{"formula": "ordered Sn₀.₅Ge₀.₅S₂", "case": "germanium-site aluminum in a sheet, 25% Al", "xc": "DFT-PBEsol", "remark": "doubtful", "net μ_spin per cell [μB]": 0.000, "maximum local spin moment [μB]": 0.000}
{"formula": "gallium monoselenide", "case": "neutral antisite gallium on the selenium sublattice in a sheet, 32-atom cell", "xc": "DFT (LDA)", "net μ_spin per cell [μB]": 1, "maximum local spin moment [μB]": 0.306}
{"formula": "VZrS₄", "sg": "P6̄m2", "case": "sulfur-site arsenic (next to 3 Zr), under +1% of biaxial strain in the (0001) plane, 1 in 16", "xc": "hybrid DFT (HSE06)", "net μ_spin per cell [μB]": 5.431, "maximum local spin moment [μB]": 1.282}
{"formula": "ordered Cd₀.₅Mg₀.₅Cl₂", "sg": "I4̄", "case": "cadmium-site indium, 1 in 5", "xc": "DFT-PBE", "net μ_spin per cell [μB]": 0.999, "maximum local spin moment [μB]": 0.346}
{"formula": "zinc aluminate spinel", "case": "neutral zinc vacancy, 28-atom cell", "xc": "LAK", "net μ_spin per cell [μB]": 2, "maximum local spin moment [μB]": 0.405}
{"formula": "ordered In₀.₈Ga₀.₂As", "sg": "Cm", "case": "neutral indium vacancy (site 3 of 4), 30-atom cell", "xc": "DFT-PBE", "net μ_spin per cell [μB]": 1.061, "maximum local spin moment [μB]": 0.119}
{"formula": "TiO2", "sg": "P6422", "case": "F substituting for O, 16.7% F", "xc": "PBEsol+U", "net μ_spin per cell [μB]": 1, "maximum local spin moment [μB]": 0.486}
{"formula": "HfSnS4", "sg": "P3m1", "case": "neutral S vacancy (site 3 of 4), 24-atom cell", "xc": "DFT (r2SCAN)", "remark": "doubtful: the moment doesn't fit the electron count, so bands are partly filled on this k-mesh", "net μ_spin per cell [μB]": 1.388, "maximum local spin moment [μB]": 0.202}
{"formula": "Ti3SiO8", "sg": "P-4m2", "case": "As substituting for O (next to 2 Ti), 1 in 16", "xc": "DFT-PBEsol", "net μ_spin per cell [μB]": 1, "maximum local spin moment [μB]": 0.350}
{"formula": "SnTiBa₂O₆", "sg": "Pmm2", "case": "titanium-site iron, 1 in 4", "xc": "r²SCAN+rVV10", "net μ_spin per cell [μB]": 4, "maximum local spin moment [μB]": 2.980}
{"formula": "CuBaB₂O₅", "sg": "C2", "case": "neutral oxygen vacancy (site 1 of 3), 27-atom cell", "xc": "optB88-vdW", "net μ_spin per cell [μB]": 3, "maximum local spin moment [μB]": 0.539}
{"formula": "potassium chloropalladite", "sg": "P4/mmm", "case": "neutral palladium vacancy, 28-atom cell", "xc": "DFT-PBEsol", "net μ_spin per cell [μB]": 2.002, "maximum local spin moment [μB]": 0.223}
{"formula": "LaSi₂TaO₈", "sg": "I4̄m2", "case": "silicon-site antimony (site 1 of 2), 25% Sb", "xc": "DFT-PBEsol", "remark": "doubtful", "net μ_spin per cell [μB]": 0.111, "maximum local spin moment [μB]": 0.014}
{"formula": "trimagnesium diantimonide", "sg": "P3̄m1", "case": "neutral antimony vacancy, 30-atom cell", "xc": "DFT-PBE", "remark": "doubtful: the moment doesn't fit the electron count, so bands are partly filled on this k-mesh", "net μ_spin per cell [μB]": 0.556, "maximum local spin moment [μB]": 0.016}
{"formula": "Sn2S3Se", "sg": "Ima2", "case": "Fe substituting for Sn (next to 5 S and 1 Se), 1 in 8", "xc": "LAK", "net μ_spin per cell [μB]": 2, "maximum local spin moment [μB]": 2.216}
{"formula": "ordered Ge₁.₅Si₁.₅N₄", "sg": "C2", "case": "neutral germanium vacancy (site 1 of 2), 28-atom cell", "xc": "AM05", "net μ_spin per cell [μB]": 4, "maximum local spin moment [μB]": 0.439}
{"formula": "willemite-II trisilicon tetranitride", "sg": "I4̄3d", "case": "neutral silicon vacancy, 28-atom cell", "xc": "PBE+D3(BJ)", "net μ_spin per cell [μB]": 4, "maximum local spin moment [μB]": 0.439}
{"formula": "AlPb2TaO6", "sg": "Pmm2", "case": "F substituting for O (site 4 of 5), 8.33% F", "xc": "AM05", "remark": "doubtful", "net μ_spin per cell [μB]": 0.125, "maximum local spin moment [μB]": 0.049}
{"formula": "Zn₃MgS₃Se", "sg": "R3m", "case": "zinc-site indium (next to 4 S), 1 in 12", "xc": "MS2", "remark": "doubtful: the moment doesn't fit the electron count, so bands are partly filled on this k-mesh", "net μ_spin per cell [μB]": 0.712, "maximum local spin moment [μB]": 0.211}
{"formula": "3C-aluminium nitride", "case": "aluminum-site iron, 1 in 27", "xc": "DFT-PBEsol", "net μ_spin per cell [μB]": 5, "maximum local spin moment [μB]": 3.578}
{"formula": "potassium orthomolybdate", "sg": "Fd3̄m", "case": "molybdenum-site vanadium, 12.5% V", "xc": "DFT-PBEsol", "net μ_spin per cell [μB]": 1, "maximum local spin moment [μB]": 0.207}
{"formula": "4H-cadmium diiodide", "sg": "P6₃mc", "case": "iodine-site selenium (site 1 of 2), 1 in 16", "xc": "r²SCAN+D4", "remark": "doubtful", "net μ_spin per cell [μB]": 1}
{"formula": "GeSi₂N₄", "sg": "Pm", "case": "neutral silicon vacancy (site 1 of 4), 28-atom cell", "xc": "DFT-PBEsol", "remark": "doubtful: the moment doesn't fit the electron count, so bands are partly filled on this k-mesh", "net μ_spin per cell [μB]": 2.561, "maximum local spin moment [μB]": 0.478}
{"formula": "trimagnesium diarsenide", "sg": "P4₂/nmc", "case": "neutral arsenic vacancy (site 2 of 3), 40-atom cell", "xc": "hybrid DFT (HSE06)", "remark": "doubtful", "net μ_spin per cell [μB]": 0.000, "maximum local spin moment [μB]": 0.000}